{"formula": "TiN (243)", "sg": "Fm-3m, cubic", "case": "unreconstructed, vicinal to N-ended (111), second lowest-energy edge termination in PBEsol at midway chemical potentials, whose least coordinated atom is N with 2 neighbours, stoichiometric", "xc": "RPBE on rescaled PBEsol geometries", "remark": "not checked against measurements; a single point with large forces left, so relaxing it would change the energy; may include a rearrangement that the flat terrace's cell can't make", "surface energy (chemical potentials midway between the pure elements' limits) [J m⁻²]": 3.09}
{"formula": "the gas-phase dissociative ionization e⁻ + InMe2(dmp) → InMe(dmp) + CH3⁺ + 2 e⁻", "case": "dmp: 3-dimethylaminopropyl", "xc": "CCSD(T)//ωB97X-D3(BJ)", "remark": "not checked against measurements", "0 K thermochemical limit for the reaction [eV]": 12.64}
{"formula": "dissociation of adsorbed Al(CH3)3 into adsorbed Al(CH3)2 and CH3 on the Al/Ir-terminated IrAl(110) surface bearing 2.9 PF3 per nm²", "case": "1.02 nm² cell", "xc": "r²SCAN+rVV10//rev-vdW-DF2", "remark": "the same calculation in rev-vdW-DF2 missed its lab check on clean surfaces' barriers; a bond is so stretched that an adsorbate may be little more than its pieces; an adsorbed state may be short-lived; no saddle, as the path falls straight to the products", "top of the proposed energy profile, referenced to the adsorbed reactant [eV]": 0.02}
{"formula": "MgZnO2", "sg": "Pmc21", "case": "La on Mg's site, an ordered alloy", "xc": "DD-RSH-CAM + a hydrogenic model with r²SCAN's band mass", "remark": "less sure for a partly filled d or f shell; the host's gap may be too wide; this method missed its lab check", "transition level ε(+1/0) measured from the VBM [eV]": 5.65, "transition level ε(+1/0) measured down from the CBM [eV]": 0.08}
{"formula": "C", "sg": "Fd-3m", "case": "Mg on C's site next to S on C's site, charge +1, spin 1/2, about C3v symmetry, nucleus: Mg with 9 C at 1.82 to 2.24 Å and 1 S at 2.16 Å, part of the defect, 1.82 Å from the atom with the most spin", "xc": "PBEsol on HSE06 geometries", "remark": "the isotropic part lacks core polarization", "isotropic hyperfine constant a(²⁵Mg) [MHz]": -72.2, "axial component b of the ²⁵Mg hyperfine tensor (A_∥ = A_iso + 2b) [MHz]": -0.37}
{"formula": "polar Pca2₁ phase of HfO2 with 12.5 cat.% Gd and F on 6.25% of anion sites", "case": "stress-free, one quasi-random Hf28Gd4O60F4 cell, uniform polarization reversal with oxygen crossing the cation planes, through Pbcm", "xc": "r²SCAN", "remark": "not checked against measurements", "polarisation switching barrier [meV per formula unit]": 160.2, "end-point energy difference of the switching path (final minus initial) at fixed dopant arrangement [meV per formula unit]": 12.4, "spontaneous polarization P_s (half the switched charge along c) [μC cm⁻²]": 64.3}
{"formula": "a single Co adatom on Cu(111) with a quarter monolayer of Cl", "xc": "RPBE", "remark": "not checked against measurements; the added element's arrangement is assumed", "minimum activation energy for surface diffusion by hopping [eV]": 0.217}
{"formula": "NbN(100) surface carrying 7.7 adsorbed hydrogen atoms per nm², with no adsorbates beforehand", "case": "reaction H(g) → H(surface), 0.78 nm² cell", "xc": "RPBE//r²SCAN+rVV10", "remark": "not checked against measurements; a rebuilt layer, which a real surface needn't reach", "mean energy change of the reaction on going from zero to this coverage [eV]": -2.26}
{"formula": "WSi2", "case": "(5 4 -3) surface, C11b structure, unreconstructed, vicinal to (110)", "xc": "PBEsol", "remark": "not checked against measurements", "surface energy [J m⁻²]": 2.71}
{"formula": "gaseous RuH(iPr-amd)(CO)2", "case": "name: dicarbonyl(N,N'-diisopropylacetamidinato)hydridoruthenium", "xc": "PBE0-D3(BJ)//ωB97X-D3(BJ)", "remark": "not checked against measurements", "vertical IE [eV]": 7.17, "adiabatic IE [eV]": 6.93, "vertical electron affinity (VEA) [eV]": 0.58, "AEA [eV]": 0.88, "vertical detachment energy (VDE) of the anion [eV]": 1.62}
{"formula": "α-Al2O3(1-102) hydroxylated to 4.1 terminal OH and 4.1 bridging OH per nm²", "case": "etch step *Al + *OH + HCl(g) + H2O(g) → *Al-Cl + H2O(g) + H2O(g) (HCl turning OH into H2O, with H2O as the proton's relay), 1.22 nm² cell", "xc": "rev-vdW-DF2//r²SCAN+rVV10", "remark": "not checked against measurements; a better way to the gas may need less; the path is probably at a poor site", "energy to remove the two co-adsorbed product molecules to the gas phase [eV]": 2.04}
{"formula": "gaseous HfI(NMe2)", "case": "name: (dimethylamido)iodohafnium", "xc": "G0W0@ωB97X-D3(BJ)//ωB97X-D3(BJ)", "remark": "not checked against measurements", "binding energy of occupied level 1, counted from the highest, with levels of like energy grouped [eV]": 6.6, "binding energy of occupied level 2, counted from the highest, with levels of like energy grouped [eV]": 9.2, "binding energy of occupied level 3, counted from the highest, with levels of like energy grouped [eV]": 9.8, "binding energy of occupied level 4, counted from the highest, with levels of like energy grouped [eV]": 10.7, "binding energy of occupied level 5, counted from the highest, with levels of like energy grouped [eV]": 12.1, "binding energy of occupied level 6, counted from the highest, with levels of like energy grouped [eV]": 13.7}
{"formula": "single In adatom on the W(100) surface", "xc": "r²SCAN+rVV10", "remark": "this method missed its lab check on metal adatoms; the program warned about an electronic state; the slab's magnetism may be an artefact", "adatom adsorption energy, E_ads = E(slab+atom) − E(slab) − E(atom) [eV]": -4.053}
{"formula": "Cl-covered Ge(001)-2×1", "case": "reaction SiH2Cl2(g) + Cl* → H* + SiHCl3(g) (exchange with a surface group; the two bonds swap partners) at a surface Sn atom next to Ge, 2.56 nm² cell", "xc": "r²SCAN+rVV10", "remark": "not checked against measurements", "activation energy from the adsorbed state [eV]": 1.22, "ΔE‡ measured from the infinitely separated reactants [eV]": 0.94, "reverse activation energy from the adsorbed products [eV]": 1.41, "E_a,overall incl. desorption (largest energy increase from any state to a later one) [eV]": 1.22}
{"formula": "In-Ga-Zn oxide (amorphous, 1:4:1 metal atomic ratio)", "case": "O atom (bonded to 1 In, 2 Ga and 1 Zn; to 1 In, 1 Ga and 1 Zn without the defect; 2.89 Å from the defect) at an O vacancy holding one H (charge -1; as H on metal; the missing O was bonded to 1 In, 1 Ga and 2 Zn; nearest metals Zn at 1.9 Å, Zn at 2.0 Å, Ga at 2.2 Å, In at 2.2 Å and Ga at 3.4 Å)", "xc": "HSE06 on r²SCAN geometries", "remark": "such values missed their lab check; a learned potential made the glass; metals trap two of the electrons, and in HSE06 such forms are almost never as stable as charge +1; includes a lasting rearrangement of the glass", "NQCC C_Q for ¹⁷O [MHz]": 3.11}
{"formula": "hydroxylated m-HfO2(-111) with 2.3 terminal and 2.3 bridging OH groups per nm²", "case": "gain peak (mostly the O-H stretch of OH bonded to Mo) in the infrared difference spectrum (after less before, reacting groups only, field normal to the surface, 20 cm-1 line width) of the step O-MoO2Cl* + H2O → O-MoO2(OH)* + HCl (earlier: MoO2Cl2 binds at O-H and loses Cl as HCl), 1.3 nm² cell", "xc": "r²SCAN+rVV10", "remark": "such values missed their lab check in r2SCAN+rVV10; the product may have lower forms", "harmonic frequency [cm^-1]": 3806}